Computed values

* SrIr (space group R-3m): r2SCAN+rVV10 nearest neighbours (Ir–Ir) 2.49 Å, nearest neighbours (Sr–Ir) 3.21 Å
* Ba4Cu5FeO14Y2 (space group Cmmm, no. 65): r²SCAN nearest neighbours (Fe–O) 1.80 Å, nearest neighbours (Cu–O) 1.86 Å, nearest neighbours (Y–O) 2.39 Å, nearest neighbours (Ba–O) 2.73 Å
* Br5C2La4 (space group Immm, no. 71): r2SCAN+rVV10 nearest neighbours (C–C) 1.42 Å, nearest neighbours (La–C) 2.31 Å, nearest neighbours (La–Br) 3.07 Å
* vanadium dioxide (VO2) (space group Pca21, no. 29): r2SCAN+U nearest neighbours (V–O) 1.77 Å
* B6MnO18Sr6Y (space group P-1, no. 2): r2SCAN+U nearest neighbours (B–O) 1.36 Å, nearest neighbours (Mn–O) 1.95 Å, nearest neighbours (Y–O) 2.26 Å, nearest neighbours (Sr–O) 2.52 Å
* Ag3AuBa6 (space group P21/m, no. 11): r²SCAN nearest neighbours (Ag–Ag) 2.83 Å, nearest neighbours (Ag–Au) 3.15 Å, nearest neighbours (Ba–Au) 3.35 Å, nearest neighbours (Ba–Ag) 3.37 Å
* cesium hexafluorobismuthate (CsBiF6) (space group R-3, no. 148): r²SCAN nearest neighbours (Bi–F) 2.01 Å, nearest neighbours (Cs–F) 3.11 Å
* Al4C2SSe (space group I-4, no. 82): r²SCAN nearest neighbours (Al–C) 1.96 Å, nearest neighbours (Al–S) 2.42 Å, nearest neighbours (Al–Se) 2.47 Å
* Bi12O20Sn (space group I23, no. 197): r²SCAN nearest neighbours (Sn–O) 1.97 Å, nearest neighbours (Bi–O) 2.07 Å
* Ag3InO8P2 (space group C2/m, no. 12): r²SCAN nearest neighbours (P–O) 1.52 Å, nearest neighbours (In–O) 2.14 Å, nearest neighbours (Ag–O) 2.20 Å
* Ba4NPd (space group C2/m, no. 12): r2SCAN+rVV10 nearest neighbours (Ba–N) 2.70 Å, nearest neighbours (Ba–Pd) 3.02 Å
* AsMgPSi (space group Cc, no. 9): r²SCAN nearest neighbours (Si–P) 2.26 Å, nearest neighbours (Si–As) 2.35 Å, nearest neighbours (Mg–P) 2.54 Å
* titanite-type AlCaFO4Si: r²SCAN nearest neighbours (Si–O) 1.63 Å, nearest neighbours (Al–F) 1.82 Å, nearest neighbours (Ca–F) 2.28 Å
* MoO4W (space group P-1, no. 2): r²SCAN nearest neighbours (W–O) 1.95 Å, nearest neighbours (Mo–O) 1.99 Å
* ytterbium dicarbide (YbC2) (space group I4/mmm, no. 139): r²SCAN nearest neighbours (C–C) 1.27 Å, nearest neighbours (Yb–C) 2.45 Å
* platinum diselenide (PtSe2) (space group R-3m, no. 166): r2SCAN+rVV10 nearest neighbours (Pt–Se) 2.51 Å
* Lu3O6Sc (space group R-3, no. 148): r²SCAN nearest neighbours (Sc–O) 2.09 Å, nearest neighbours (Lu–O) 2.16 Å
* Ca2Nb2O7 (space group Fd-3m): r²SCAN nearest neighbours (Nb–O) 1.97 Å, nearest neighbours (Ca–O) 2.26 Å
* Ba2Cu3O4Cl2 (space group I4/mmm): r²SCAN nearest neighbours (Cu–O) 1.92 Å, nearest neighbours (Ba–O) 2.77 Å, nearest neighbours (Ba–Cl) 3.17 Å
* Ba5O6Sr (space group C2/m, no. 12): r²SCAN nearest neighbours (Sr–O) 2.65 Å, nearest neighbours (Ba–O) 2.71 Å
* Ac2Br8Cd (space group C2/m, no. 12): r2SCAN+rVV10 nearest neighbours (Cd–Br) 2.78 Å, nearest neighbours (Ac–Br) 3.01 Å
* TmCuAs2 (space group P4/nmm): r²SCAN nearest neighbours (Cu–As) 2.49 Å, nearest neighbours (As–As) 2.72 Å, nearest neighbours (Tm–As) 2.90 Å
* CoNb3S6 (space group P6322, no. 182): r²SCAN nearest neighbours (Co–S) 2.41 Å, nearest neighbours (Nb–S) 2.47 Å
* bismuth(III) sulfate (Bi2(SO4)3) (space group R-3, no. 148): r²SCAN nearest neighbours (S–O) 1.47 Å, nearest neighbours (Bi–O) 2.28 Å
* Mg2PN3 (space group Cmc21): r²SCAN nearest neighbours (P–N) 1.62 Å, nearest neighbours (Mg–N) 2.07 Å
* Ba3SnP3 (space group P21/c): r2SCAN+rVV10 nearest neighbours (Sn–P) 2.49 Å, nearest neighbours (Ba–P) 3.13 Å
* PaHfSe4 (space group C2/m): r2SCAN+rVV10 nearest neighbours (Hf–Se) 2.67 Å, nearest neighbours (Pa–Se) 2.85 Å
* Mg3ZnTe4 (space group P-43m): r2SCAN+rVV10 nearest neighbours (Zn–Te) 2.66 Å, nearest neighbours (Mg–Te) 2.78 Å
* AsCl3Hg (space group P21/c, no. 14): r2SCAN+rVV10 nearest neighbours (As–Cl) 2.20 Å, nearest neighbours (Hg–As) 3.08 Å
* gadolinium zirconate (Gd2Zr2O7) (space group Fd-3m, no. 227): r²SCAN nearest neighbours (Zr–O) 2.09 Å, nearest neighbours (Gd–O) 2.29 Å
* alpha-AlF3 (space group R-3c): r²SCAN nearest neighbours (Al–F) 1.80 Å
* Ti2Co2Ir2GaAl (space group P-4m2): r²SCAN nearest neighbours (Ir–Al) 2.59 Å, nearest neighbours (Ti–Ir) 2.59 Å, nearest neighbours (Co–Ga) 2.60 Å, nearest neighbours (Ti–Co) 2.60 Å